{"compound": "amorphous Si3N4 with 4.3 NH2 and 4.3 NH per nm²", "system": "reaction [C2H3O2]* + HfCpCl3 → Cl* + [C2H3O2]Hf(C5H5)Cl2 (HfCpCl3 = trichloro(cyclopentadienyl)hafnium) at a full inhibitor layer of acetic acid (bound by AcOH + NH2* → C2H3O2* + NH3; 4.3 per nm²), less one molecule per cell,, 1.16 nm² cell, gas at 10 Pa", "method": "transition-state theory on optB88-vdW//r2SCAN+rVV10", "remark": "not checked against measurements; its edge-sharing tetrahedra may be unusually reactive; one patch of a glass that a learned potential made; the slab has a lower form; with estimated vibrations", "base-10 logarithm of the per-site net rate in s⁻¹ at 150 °C, assuming no competing reactions": -11.0, "base-10 logarithm of the per-site net rate in s⁻¹ at 250 °C, assuming no competing reactions": -7.5, "base-10 logarithm of the per-site net rate in s⁻¹ at 350 °C, assuming no competing reactions": -6.7}
{"compound": "a-SiO₂ (4.1 OH/nm²)", "system": "reaction O-H* + HfCpCl3 → O-HfCl3* + CpH (HfCpCl3 = trichloro(cyclopentadienyl)hafnium) at a full inhibitor layer of (dimethylamino)trimethylsilane (bound by SiMe3(NMe2) + H* → SiC3H9* + C2H7N; 2.8 per nm²), less one molecule per cell,, A = 1.45 nm², P = 10 Pa", "method": "transition-state theory on r2SCAN+rVV10", "remark": "not checked against measurements; one patch of a glass that a learned potential made; the slab has a lower form; with estimated vibrations", "base-10 logarithm of the per-site net rate in s⁻¹ at 150 °C, assuming no competing reactions": -11.0, "base-10 logarithm of the per-site net rate in s⁻¹ at 250 °C, assuming no competing reactions": -9.4, "base-10 logarithm of the per-site net rate in s⁻¹ at 350 °C, assuming no competing reactions": -8.3}
{"compound": "a-Al₂O₃ (7.2 OH/nm²)", "system": "reaction O-H* + Mo(MeCp)(CO)2(NO) → O-Mo(CO)2(NO)* + MeCpH (Mo(MeCp)(CO)2(NO) = dicarbonyl(methylcyclopentadienyl)(nitrosyl)molybdenum) at a full inhibitor layer of (dimethylamino)trimethylsilane (bound by SiMe3(NMe2) + H* → SiC3H9* + C2H7N; 2.7 per nm²), A = 1.11 nm², P = 10 Pa", "method": "transition-state theory on r2SCAN+rVV10", "remark": "not checked against measurements; from a constrained structure, not a true saddle; one patch of a glass that a learned potential made; the slab has a lower form; with estimated vibrations", "base-10 logarithm of the per-site net rate in s⁻¹ at 150 °C, assuming no competing reactions": -22.9, "base-10 logarithm of the per-site net rate in s⁻¹ at 250 °C, assuming no competing reactions": -19.0, "base-10 logarithm of the per-site net rate in s⁻¹ at 350 °C, assuming no competing reactions": -16.3}
{"compound": "bare copper(111)", "system": "reaction [C2F3O2]* + Ru(tmm)(CO)3 → [C2F3O2]Ru(tmm)(CO)2* + CO (Ru(tmm)(CO)3 = tricarbonyl(trimethylenemethane)ruthenium) at a full inhibitor layer of CF3COOH (bound by CF3COOH → C2O2F3* + ½ H2; 6.1 per nm²), A = 1.48 nm², P = 10 Pa", "method": "transition-state theory on r2SCAN+rVV10", "remark": "not checked against measurements; a higher saddle may lie on the way; a spectator ligand has slipped on or left its metal; with estimated vibrations", "base-10 logarithm of the per-site net rate in s⁻¹ at 150 °C, assuming no competing reactions": -29.3, "base-10 logarithm of the per-site net rate in s⁻¹ at 250 °C, assuming no competing reactions": -23.9, "base-10 logarithm of the per-site net rate in s⁻¹ at 350 °C, assuming no competing reactions": -20.1}
{"compound": "amorphous HfO2 with 6.7 OH per nm²", "system": "reaction Hf(NEtMe)4 → HfC12H32N4(H)* (in which the surface's O-H bond parts, with what it took from the surface in brackets; Hf(NEtMe)4 = tetrakis(ethylmethylamido)hafnium) at a full inhibitor layer of trimethoxy(propyl)silane (bound by Si(nPr)(OMe)3 + H* → SiC5H13O2* + CH4O; 2.5 per nm²), less one molecule per cell,, 1.19 nm² cell, gas at 10 Pa", "method": "transition-state theory on rev-vdW-DF2//r2SCAN+rVV10", "remark": "not checked against measurements; crowded by its periodic images; one patch of a glass that a learned potential made; the product can fall back, so it assumes a further step that takes 1 s; with estimated vibrations", "base-10 logarithm of the per-site net rate in s⁻¹ at 150 °C, assuming no competing reactions": -14.2, "base-10 logarithm of the per-site net rate in s⁻¹ at 250 °C, assuming no competing reactions": -15.4, "base-10 logarithm of the per-site net rate in s⁻¹ at 350 °C, assuming no competing reactions": -16.2}
{"compound": "pristine TiN(100)", "system": "reaction [C6H6N]* + WCl5 → Cl* + [C6H6N]WCl4 at a full inhibitor layer of aniline (bound by aniline → C6H6N* + ½ H2; 4.5 per nm²), A = 1.78 nm², P = 10 Pa", "method": "transition-state theory on rev-vdW-DF2//r2SCAN+rVV10", "remark": "not checked against measurements; an inhibitor lifts off the surface, over an unknown barrier; from a constrained structure, not a true saddle; in the adsorbed product the ligand only bridges to the surface; its electronic state is in doubt; the adsorbed precursor is ionized, so this holds only at about one per cell; the separated products may be too high; with estimated vibrations", "base-10 logarithm of the per-site net rate in s⁻¹ at 250 °C, assuming no competing reactions": 4.1, "base-10 logarithm of the per-site net rate in s⁻¹ at 400 °C, assuming no competing reactions": 4.0, "base-10 logarithm of the per-site net rate in s⁻¹ at 550 °C, assuming no competing reactions": 3.9}
{"compound": "bare tungsten(110)", "system": "reaction [C4H11O3P]* + Ru(tmm)(CO)3 → [C4H11O3P]Ru(tmm)(CO)2* + CO (Ru(tmm)(CO)3 = tricarbonyl(trimethylenemethane)ruthenium) at a full inhibitor layer of butylphosphonic acid (bound by BuPO3H2 → PC4H10O3* + ½ H2; 5.4 per nm²), less one molecule per cell,, A = 1.48 nm², P = 10 Pa", "method": "transition-state theory on rev-vdW-DF2//r2SCAN+rVV10", "remark": "not checked against measurements; a structure isn't fully relaxed; from a constrained structure, not a true saddle; the final products' energy is unknown; the reference layer relaxed to a lower form; with estimated vibrations", "base-10 logarithm of the per-site net rate in s⁻¹ at 150 °C, assuming no competing reactions": -46.9, "base-10 logarithm of the per-site net rate in s⁻¹ at 250 °C, assuming no competing reactions": -38.6, "base-10 logarithm of the per-site net rate in s⁻¹ at 350 °C, assuming no competing reactions": -32.9}
{"compound": "silicon (100)-(2×1) surface in which every dimer carries one OH group and one hydrogen atom (OH always on the same side of the row)", "system": "reaction O-[C3H9Si]* + Ru(EtCp)2 → O-Ru(EtCp)* + [C3H9Si]EtCp (Ru(EtCp)2 = bis(ethylcyclopentadienyl)ruthenium) at a full inhibitor layer of (dimethylamino)trimethylsilane (bound by SiMe3(NMe2) + H* → SiC3H9* + C2H7N; 3.4 per nm²), A = 1.18 nm², P = 10 Pa", "method": "transition-state theory on optB88-vdW//r2SCAN+rVV10", "remark": "not checked against measurements; crowded by its periodic images; from a constrained structure, not a true saddle; the final products' energy is unknown; with estimated vibrations", "base-10 logarithm of the per-site net rate in s⁻¹ at 150 °C, assuming no competing reactions": -74.0, "base-10 logarithm of the per-site net rate in s⁻¹ at 250 °C, assuming no competing reactions": -60.5, "base-10 logarithm of the per-site net rate in s⁻¹ at 350 °C, assuming no competing reactions": -51.3}